First-principles data

formula  symmetry  case  functional  remark  result
perovskite calcium zirconium sulfide  No. 62  S monovacancy, 4c position, (x, y, z) = (0.46, 0.25, 0.63)  r2SCAN with HSE06 band edges  further charges may be stable  ε(+/2+) − Ev 2.01 eV; Ec − ε(+/2+) 0.01 eV; ε(0/+) − Ev 2.02 eV; Ec − ε(0/+) 0.00 eV
YSbSe3  No. 11  Mg substituting for Y  HSE  -  ε(-/0) − Ev 0.04 eV; Ec − ε(-/0) 1.30 eV
Rb2Te3  No. 62  Te monovacancy, 4c position, (x, y, z) = (0.24, 0.25, 0.78)  DD-RSH-CAM  -  ε(2-/0) − Ev 1.26 eV; Ec − ε(2-/0) 0.37 eV
Ga2SbSe4  No. 126  Br substituting for Se  DD-RSH-CAM  -  ε(3-/+) − Ev 1.94 eV; Ec − ε(3-/+) 0.76 eV
Ge2P2S6  Pc  S vacancy, site 2a at 0.97 0.23 0.55  HSE  further charges may be stable  ε(2-/-) − Ev 2.47 eV; Ec − ε(2-/-) 0.42 eV
c-diindium trioxide  -  Mo–Zr complex (Mo_{In}–Zr_{In})  r²SCAN  -  ε(3+/4+) − Ev 0.77 eV; ε(2+/3+) − Ev 1.38 eV
HfCu2Te2S  No. 12  interstitial H  r2SCAN with HSE06 band edges  -  ε(0/+) − Ev 0.18 eV; Ec − ε(0/+) 0.23 eV
DyH6P3O6  No. 12  H monovacancy, 8j site at (0.24, 0.19, 0.87)  r2SCAN+rVV10 with HSE06 band edges  By its imaginary polar vibration the perfect crystal would distort at 0 K, and these numbers are for the undistorted form; 4f levels left out  ε(0/+) − Ev 2.82 eV; Ec − ε(0/+) 3.91 eV; ε(-/0) − Ev 3.89 eV; Ec − ε(-/0) 2.84 eV
ordered Mg0.5Cd0.5Te  No. 122  Al substituting for Mg  HSE  -  ε(0/+) − Ev 2.42 eV; Ec − ε(0/+) 0.03 eV
SnBeAsP  No. 24  C substituting for As  DD-RSH-CAM  -  ε(-/0) − Ev 0.03 eV; Ec − ε(-/0) 1.38 eV
baddeleyite (zirconium(IV) oxide)  -  Ga–Hf complex (Ga_{Zr}–Hf_{Zr})  r²SCAN  -  ε(-/0) − Ev 0.14 eV
K2NiF4-type ZrBa2O4  -  interstitial H  r2SCAN with HSE06 band edges  -  ε(-/+) − Ev 3.26 eV; Ec − ε(-/+) 1.34 eV
CaCuN  P42/mmc  N vacancy  DD-RSH-CAM  -  ε(0/+) − Ev 1.59 eV; Ec − ε(0/+) 0.31 eV
Al4CdSb4S  No. 160  C substituting for Sb, 3a (0, 0, 0.74)  HSE  -  ε(-/0) − Ev 0.05 eV; Ec − ε(-/0) 1.29 eV
C  Fd-3m  Mg on C's site next to Sn on C's site  HSE  -  ε(2-/-) − Ev 5.17 eV; Ec − ε(2-/-) 0.13 eV
hexagonal germanium(IV) oxide  -  P–vacancy complex (P_{Ge}–V_{O})  HSE  P_Ge–v_O(0) is lower with its parts further apart  ε(0/+) − Ev 4.70 eV; Ec − ε(0/+) 0.77 eV; ε(-/0) − Ev 4.92 eV; Ec − ε(-/0) 0.54 eV